Simulation summary

formula & symmetry & case & theory & remark & m$_e$* [mₑ] \\
\hline
barium scandium silver selenide (BaScAgSe$_3$) & P2$_1$/m & +1.6% biaxial strain in the (001) plane & WC & - & 0.56 \\
zinc silicate-V & Imma & - & GGA-PBEsol & - & 0.30 \\
perovskite rubidium calcium hydride & - & +2.4% biaxial strain in the (001) plane, other dimensions held & PBEsol+D3(BJ) & doubtful & 0.46 \\
Pb$_5$Mg$_2$Se$_2$Te$_5$ & R3m & - & GGA-PBEsol & - & 0.19 \\
C$_{10}$H$_4$F$_2$O$_2$S & Pnma & at 1.5 GPa & TASK & doubtful: the result may have an error that comes from the set-up or the analysis & 3.79 \\
BaSF$_6$ & C2 & - & GGA-PBEsol & - & 2.16 \\
Ge$_2$Se$_5$ & C2/m & - & GGA-PBEsol & doubtful: the gap is so narrow that the bands may be inverted & 0.15 \\
cesium gold carbide (CsAuC$_2$) & P4$_2$/mmc & - & WC & - & 0.36 \\
hafnium tin nitride (HfSn$_5$N$_8$) & R$\bar{3}$m & - & r²SCAN & - & 0.14 \\
Li2TaNbO6 & Imm2 & - & AM05 & - & 0.55 \\
C$_7$H$_6$N$_4$Te & P$\bar{1}$ & - & rVV10 & - & 3.70 \\
manganese tungsten oxide (Mn$_3$WO$_6$) & R$\bar{3}$ & - & GGA-PBEsol & not the ground state & 1.68 \\
silver zinc niobium oxide (AgZnNbO$_4$) & I$\bar{4}$ & - & SG4 & - & 0.61 \\
Cs2PdF3Br & Amm2 & - & GGA-PBEsol & doubtful & 2.08 \\
RbKLi$_2$Cd$_2$Te$_4$ & C222 & - & r²SCAN & - & 0.19 \\
In6TeSe2S3 & P3m1 & - & SCAN+rVV10 & doubtful: the gap is so narrow that the bands may be inverted & 0.14 \\
Al$_3$B$_2$As$_5$ & I$\bar{4}$m2 & - & r²SCAN & - & 0.34 \\
Ca2PtO4 & Cmmm & - & vdW-DF2 & - & 1.24 \\
BaCu2O2 & I41/amd & -1% uniaxial strain along [100] & optB88-vdW & - & 0.32 \\
C8H18As2O4 & C2/m & at 1 GPa & rVV10 & - & 4.11 \\
BaPbHgO$_2$I$_2$ & Cm & - & HSE & - & 0.73 \\
barium zinc oxide (BaZn$_2$O$_3$) & Immm & - & GGA-PBEsol & - & 0.29 \\
WMo2Se6 & P-6m2 & -1.5% biaxial strain in the (0001) plane & r²SCAN+D3(BJ) & - & 0.54 \\
cadmium magnesium telluride (Cd$_5$Mg$_2$Te$_7$) & R3m & - & mTASK & - & 0.17 \\